Calculated properties

(0001) face of β-Si₃N₄ bearing 6.0 NH₂ and 6.0 NH per 100 Å², reaction N-SiH(NH2)(NMe2)* + NH3 → N-SiH(NH2)2* + HNMe2 (co-reactant's ligand exchange; following N-H* + SiH(NMe2)3 → N-SiH(NMe2)2* + HNMe2 and then N-SiH(NMe2)2* + NH3 → N-SiH(NH2)(NMe2)* + HNMe2; the grafted Si is bonded to one NH of the surface), periodic cell with a 1.50 nm² cross section
functional: transition-state theory on r2SCAN+rVV10
remark: this method missed its lab check on barriers
log10 of the reaction rate per free site (s⁻¹) from the gas phase at 1 Torr and 100 °C: -11.6
log10 of the reaction rate per free site (s⁻¹) from the gas phase at 1 Torr and 200 °C: -8.8
log10 of the reaction rate per free site (s⁻¹) from the gas phase at 1 Torr and 300 °C: -7.0
log10 of the reaction rate per free site (s⁻¹) from the gas phase at 1 Torr and 400 °C: -5.7
log10 k for the surface reaction of the adsorbed reactant (k in s⁻¹, 100 °C): -6.4
log10 k for the surface reaction of the adsorbed reactant (k in s⁻¹, 200 °C): -2.7